Calculated properties

Q: What does ωB97M-V/SMD//B3LYP-D4 with no outer waters give for water-solvated CH$_4$S (singlet; ligand, in any protonation state: methanethiolate)?
A: The most negative donor atom charge (IAO) is -0.08 e and the IAO charge on the most positive H is 0.098 e.

Q: What does PBEsol ΔSCF on r2SCAN+rVV10 geometries give for a C atom (in C4H10O2Si; bonded to 3 H and C; one of 2 alike) of the adsorbed product of the step O-H* + O-Si(OEt)3* → (O)2Si(OEt)2* + EtOH (earlier: Si(OEt)4 binds at O-H and loses OEt as EtOH) on a-SiO$_2$ with OH coverage of 4.1 nm⁻² (coverage 0.69 × 10¹⁴ cm⁻²) (remark: not checked against measurements; one small patch, and a learned potential made the glass; the surface is metastable, as it has a lower form; the product may have lower forms)?
A: The core-level C 1s binding-energy shift (relative to C bonded to 3 H and C in gaseous Si(OEt)4) is 0.07 eV.

Q: What does PBEsol on rescaled r2SCAN geometries give for a free-standing 0.68 nm thick (112) film of NbAs [I41md] (6 atomic layers, unlike faces with the top one Nb-terminated, 300 K, current along [11-1]) (remark: not checked against measurements; functionals differ widely on its moments)?
A: The Sharvin conductance per unit width is 3.65 G₀/nm, the ballistic conductance per unit area is 0.420 ×10¹⁵ S/m², the conductance per unit cross section relative to bulk in the ballistic limit is 12.9, the conductivity relative to bulk at the same constant relaxation time is 7.10 and the percentage of ballistic conductance carried by majority-spin electrons is 46 %.

Q: What does RPBE//rev-vdW-DF2 give for CH$_3$CHNCH$_3$ on the mixed nickel/silicon-terminated NiSi (111) surface (remark: the same calculation in rev-vdW-DF2 missed its lab check)?
A: The E$_{ad}$ (negative = bound) is -1.06 eV and the formation energy w.r.t. CH$_4$(g) + NH$_3$(g) + H$_2$(g) is 2.74 eV.

Q: What does rev-vdW-DF2 on r2SCAN+rVV10 geometries give for the reaction Si-C + HF → Si-F + H-C of one molecule with one Si-C bond in H-free amorphous silicon oxycarbide with 9 at.% C (Si$_{42}$C$_{10}$O$_{64}$ model) (one typical bond, r(Si–C) = 1.89 Å, CN(attacked Si) = 2 O + 2 C, CN(leaving C) = 4 Si, θ at C = 84°, 103°, 112° relative to the bond) (remark: the same calculation in r2SCAN+rVV10 missed its lab check on reaction energies; the glass is a bond-switching model)?
A: The ΔE$_{rxn}$ (vs. free molecule + empty glass, negative = favourable) is -0.23 eV.

Q: What does PBEsol on r2SCAN geometries give for one Ru atom incorporated in the a-SiC:H network with 42% H (lowest-energy site per supercell, averaged over supercells) (remark: not checked against measurements; the glass is a bond-switching model)?
A: The (0/-1) level relative to the valence band maximum is 2.01 eV.

Task: estimate the ωB97M-V//ωB97X-D3(BJ) result for the gas-phase dissociation Si(tBu)F3⁺ → SiF3⁺ + tBu (remark: not checked against measurements).
Answer: ΔE of dissociation at 0 K 3.13 eV

Q: What does ωB97M-V/C-PCM//B3LYP-D4 give for the aqueous-phase reaction between Br$_2$ and Ga(OH)$_2$(AsH$_2$)(H$_2$O) forming AsH$_2$Br and GaBr(OH)$_2$(H$_2$O) (purely implicit solvation in pure water, undissociated molecules at 1 M) (remark: checked against only a few measurements)?
A: The Gibbs free energy of reaction at 25 °C is -210.1 kJ mol⁻¹.

Task: estimate the r2SCAN+rVV10 result for the etch step (*N)2(*NH)Si(NH2) + H2O(g) → (*N)(*NH)Si(NH2)(OH) + *NH (H2O breaking the Si-N back bond (to *N)) on amorphous Si3N4 with 4.3 NH2 and 4.3 NH per nm² (at the Si that starts bonded to N at 1.71, N at 1.71, N at 1.81 and N at 1.85 Å, whose 1.85 Å bond breaks, 1.16 nm² cell) (remark: one patch of a glass that a learned potential made; one site of one small amorphous model; the surface is metastable, as it has a lower form).
Answer: slab valence band maximum (VBM) including surface states, relative to vacuum, before reaction -4.52 eV, E$_{LUMO}$ − E$_{vac}$ of the slab before reaction -0.78 eV, μ$_⊥$(TS) − μ$_⊥$(initial surface) per cell, positive toward the vacuum -0.17 e Å and q$_{Hirshfeld}$(reacting N, TS) -0.35 e

Q: What does HSE06 give for the N$_{\mathrm{Ge}}$ defect in diamond-cubic germanium [Fd$\bar{3}$m] (at the measured lattice, charge 0, spin 1/2, about C3v symmetry, nucleus: Ge with 4 Ge at 2.45 to 2.48 Å, 4.21 Å from the atom with the most spin, mean of 6 alike) (remark: probably depends on the cell's size; sensitive to the k-mesh)?
A: The Voronoi spin population of the atom is 0.015 electrons, the atomic s spin population ρ$_s$ (PAW sphere) is 0.004 electrons and the p contribution to the site's PAW-sphere spin magnetisation is 0.005 electrons.

Task: estimate the PBEsol on rescaled r2SCAN geometries result for I bound to a monovacancy in Rh [Fm-3m] (equilibrium vacancies, 1 bar I2, compound formation excluded) (remark: not checked against measurements).
Answer: base-10 logarithm of the solid solubility of iodine at 100 °C in atoms per matrix atom -34.3, base-10 logarithm of the solid solubility of iodine at 400 °C in atoms per matrix atom -21.1 and base-10 logarithm of the solid solubility of iodine at 800 °C in atoms per matrix atom -14.8

Q: What does PBEsol on rescaled r2SCAN geometries give for interstitial O in TiSi [Pnma] (under 1 bar of O2, if no compound forms) (remark: not checked against measurements; beyond the dilute limit, so only a formal value)?
A: The base-10 logarithm of the solid solubility of oxygen at 100 °C in atoms per matrix atom is 13.5, the base-10 logarithm of the solid solubility of oxygen at 400 °C in atoms per matrix atom is 5.4 and the base-10 logarithm of the solid solubility of oxygen at 800 °C in atoms per matrix atom is 1.8.

Task: estimate the a collision-limit estimate on ωB97M(2)//PBE0-D3(BJ) result for the gas-phase reaction GaMe2(acac) → GaMe2 + acac (acac: acetylacetonato) (remark: not checked against measurements).
Answer: common logarithm of an upper bound on the high-pressure-limit rate constant in s⁻¹ at 200 °C -30.3, common logarithm of an upper bound on the high-pressure-limit rate constant in s⁻¹ at 300 °C -21.4 and common logarithm of an upper bound on the high-pressure-limit rate constant in s⁻¹ at 400 °C -15.1

Q: What does scalar-relativistic Hartree-Fock give for the isolated neutral Se–Tl diatomic system (lowest-energy state found, separate α and β spatial orbitals) (remark: unlike r2SCAN's)?
A: The number of unpaired electrons (n$_α$ − n$_β$) at r = 0.4 Å is 3.

Task: estimate the scalar-relativistic CCSD(T) result for the isolated neutral S–Ca diatomic system (lowest state found, E(AB) − E(A) − E(B)) (remark: not checked against measurements; less sure, as one determinant describes the pair poorly).
Answer: interatomic potential at 1.3 Å 23.81 eV

Task: estimate the LDA on r2SCAN+rVV10 geometries result for a ferroelectric Pca2_1 HfO$_2$(001) film sandwiched between N-terminated NbN(111) electrodes under short-circuit conditions (single-domain slab with 8 cation planes, rock-salt-structured NbN strained to match it, abrupt contacts, P = 0 for cubic fluorite) (remark: not checked against measurements; an electrode reconstructed).
Answer: normal component of the electric field within the film (negative if directed against the polarisation) 5.2 MV/cm